r2SCAN gives rhombohedral PdSiF6 in R-3 a mean Pd spin magnetic moment including the spin polarization it induces of 2 μB. r²SCAN+U+rVV10 gives triclinic FeAuBr3Cl in P1 a mean Fe spin magnetic moment including the spin polarization it induces of 5 μB. r²SCAN+rVV10 predicts that rhombohedral CsGdTe2 in R-3m has a mean Gd spin magnetic moment including the spin polarization it induces of 7 μB. r2SCAN predicts that Ba2ScOsO6 in Fm-3m has a mean Os spin magnetic moment including the spin polarization it induces of 2.82 μB. r²SCAN+U gives orthorhombic BaCo(PO4)F in P2_12_12_1 a mean Co spin magnetic moment including the spin polarization it induces of 3 μB. r²SCAN+U+rVV10 gives trigonal TlSrMnCl6 in P-3 a mean Mn spin magnetic moment including the spin polarization it induces of 5 μB. r2SCAN predicts that Y2CrNiSi2C in Cm has a mean Cr spin magnetic moment including the spin polarization it induces of 1.46 μB. r2SCAN predicts that RbFeSe2 in C2/c has a mean Fe spin magnetic moment including the spin polarization it induces of 4.15 μB. r2SCAN predicts that tetragonal MnIrO4 in I4_1md has a mean Mn spin magnetic moment including the spin polarization it induces of 2.03 μB. r²SCAN+U predicts that EuLuCuS3 in Cmcm has a mean Eu spin magnetic moment including the spin polarization it induces of 6.99 μB. r2SCAN gives orthorhombic Mg6NiFeO8 in Pmmm a mean Ni spin magnetic moment including the spin polarization it induces of 1.81 μB and a mean Fe spin magnetic moment including the spin polarization it induces of 3.85 μB. r2SCAN predicts that triclinic Sr6Cr2RuO12 in P-1 has a mean Cr spin magnetic moment including the spin polarization it induces of 2.35 μB and a mean Ru spin magnetic moment including the spin polarization it induces of 2.69 μB. r²SCAN+rVV10 gives monoclinic Rb2MnSeS2 in C2/m a mean Mn spin magnetic moment including the spin polarization it induces of 3 μB. r2SCAN gives oP10-iron tetraboride a mean Fe spin magnetic moment including the spin polarization it induces of 0.19 μB. r2SCAN gives trigonal LaHgTc2O8 in P-3m1 a mean Tc spin magnetic moment including the spin polarization it induces of 0.50 μB. r²SCAN+U predicts that LuFePoO6 in P-31c has a mean Fe spin magnetic moment including the spin polarization it induces of 5 μB. r²SCAN+U+rVV10 gives rhombohedral Ca3VI8 in R-3m a mean V spin magnetic moment including the spin polarization it induces of 3 μB. r²SCAN+U+rVV10 gives trigonal NiZrBr6 in P-31m a mean Ni spin magnetic moment including the spin polarization it induces of 2 μB. r2SCAN predicts that tetragonal Y2FeAl8 in P4/mmm has a mean Fe spin magnetic moment including the spin polarization it induces of 1.2 μB. r2SCAN predicts that monoclinic lanthanum manganite in C2/c has a mean Mn spin magnetic moment including the spin polarization it induces of 3.98 μB. r²SCAN+U gives monoclinic La3Al2VO9 in C2/m a mean V spin magnetic moment including the spin polarization it induces of 2 μB. r²SCAN+U predicts that orthorhombic Rb2VF6 in Immm has a mean V spin magnetic moment including the spin polarization it induces of 1 μB. r2SCAN gives monoclinic Cs2NaCu2Cl6 in C2/m a mean Cu spin magnetic moment including the spin polarization it induces of 0.50 μB. r²SCAN+U gives Ra2CuWO6 in I4/mmm a mean Cu spin magnetic moment including the spin polarization it induces of 1 μB.